crystal, symmetry, case, theory, result
trigonal Rh₇Pt₂, #162, -, rev-vdW-DF2, density 14.46 g/cm³; energy above competing phases 8 meV/atom; states at Fermi level 1.58 per eV per atom
PbSnTeSe, R3m, -, DFT-r2SCAN, density 7.09 g/cm³; energy above competing phases 29 meV/atom; cohesive energy 3.17 eV/atom
Li2BaSnTe4, I-42m, -, DFT-HSE06, calculated band gap 1.2 eV
Co₃O₂(BO₃) ludwigite, -, -, r2SCAN+U, bulk modulus 189 GPa
trigonal SrMg₂Bi₂, #164, -, r2SCAN+rVV10, net magnetic moment 0.0 μB/atom
tetragonal NaGaTe₂, #140, (301) surface plane, r2SCAN+rVV10, surface energy 0.4 J/m2
Ruddlesden–Popper Ba₃Zr₂O₇, -, -, Boltzmann equation in r2SCAN, "share of the lattice thermal conductivity that is tunnelling between modes at 300 K by the Boltzmann equation in r2SCAN 14.08 %; ratio of the best direction's lattice thermal conductivity to the worst's at 300 K by the Boltzmann equation in r2SCAN 1.89; lattice thermal conductivity in r2SCAN at 300 K in the worst direction 1.97 W/(m K); mean width of the phonons, as a share of their frequency, at 300 K by the Boltzmann equation in r2SCAN 4.42 %; mean lattice thermal conductivity at 300 K by the Boltzmann equation in r2SCAN 3.13 W/(m K)"
rhombohedral GeSe, R3m, "gap: own, wavelength: 248, period: 100, width: 30, height: 150", "r2SCAN+D4, with independent particles", film's refractive index n at 248 nm 1.50; film's extinction coefficient k at 248 nm 2.74